First-principles data

MS-B86bl predicts that tetragonal Ba-Au-Ga-Sn compound BaAuGaSn2 [I4mm, no. 107] has a computed band gap of 0.00 eV.
HSE06 hybrid DFT gives orthorhombic Nb-Pd compound Nb2Pd [Fmmm, no. 69] ((100) in-plane biaxial strain of -0.5%) a computed band gap of 0.00 eV.
HSE06 hybrid DFT predicts that Tl2PbI2Cl2 [Cm] has a computed band gap of 3.23 eV.
evGW0@r²SCAN gives GaAl5PAs5 [P3m1] (-1.2% biaxial strain in the (0001) plane) a computed band gap of 2.11 eV.
rSCAN gives orthorhombic RbKPdBr4 (rubidium potassium palladium bromide) [Pmmm, no. 47] a computed band gap of 1.44 eV.
HSE06 hybrid DFT gives AlBN2 [P-4m2] (at 2 GPa) a computed band gap of 3.96 eV.
r²SCAN+D4 gives RbAgCdTe2 [I-4m2] (on the lattice of RbNaCdTe2) a computed band gap of 1.11 eV.
evGW0@r²SCAN predicts that monoclinic CsAgO2 (cesium silver oxide) [C2/c, no. 15] has a computed band gap of 3.89 eV.
MN12-SX predicts that tetragonal K4GaBr5 (potassium gallium bromide) [I4, no. 79] ((001) in-plane biaxial strain of +3%, no out-of-plane cell relaxation) has a computed band gap of 4.21 eV.
MS2 gives orthorhombic Sr2CdO3 (strontium cadmium oxide) [Immm, no. 71] a computed band gap of 2.05 eV.
DFT-LDA gives monoclinic Cu2CdSnSTe3 [Cm, no. 8] a computed band gap of 0.00 eV.
DFT-LDA predicts that KAlC2O6 [R-3] has a computed band gap of 4.50 eV.
r2SCAN meta-GGA gives InAlAsBi [P-4m2] (on the lattice of InAlAsSb) a computed band gap of 0.00 eV.
B3PW91 predicts that β-gallium oxide [C2/m, no. 12] ((001) in-plane biaxial strain of -2%) has a computed band gap of 4.60 eV. In the lab, unstrained Ga2O3 (C2/m) shows a band gap of 4.9 eV (bulk).
DFT-LDA predicts that SnCo3Ge2 [P6/mmm] has a computed band gap of 0.00 eV.
HSEsol gives cubic indium nitride (under uniaxial strain of +2% in the [110] direction) a computed band gap of 0.32 eV. Experiment gives unstrained InN (zincblende, F-43m) a band gap of 0.61 eV (direct).
HSEsol predicts that CoPt8 [I4/mmm] (at 15 GPa) has a computed band gap of 0.00 eV.
HSE06 hybrid DFT gives stannite Cu2HgSiTe4 [I-42m] a computed band gap of 0.86 eV.
HSE06 hybrid DFT gives MgTe [Fm-3m] a computed band gap of 1.04 eV. When MgTe (phase not stated) is measured, the band gap is 3.49 eV.
r²SCAN+rVV10 predicts that tetragonal CaAgGa2Ge (calcium silver gallium germanide) [I4mm, no. 107] has a computed band gap of 0.00 eV.
HSE06 hybrid DFT gives chalcopyrite CdSnP2 [I-42d] (+2.25% shear strain between [001] and [100]) a computed band gap of 1.12 eV. Experimentally, unstrained CdSnP2 (chalcopyrite, I-42d) has a band gap of 1.17 eV (direct, lowest interband transition A).
PBEsol+SOC predicts that cubic Sc-Au-Ga compound ScAu2Ga [Fm-3m, no. 225] has a computed band gap of 0.00 eV.
DFT (PBEsol) predicts that perovskite potassium tantalate ((110) in-plane biaxial strain of +1.5%) has a computed band gap of 1.98 eV. In experiments on KTaO3 (Pm-3m), the band gap is 3.6 eV (n-type).
HSEsol gives tetragonal Ga3Al2N2As3 [I-4m2, no. 119] (constrained to the Ga3Al2N2P3 lattice) a computed band gap of 0.00 eV.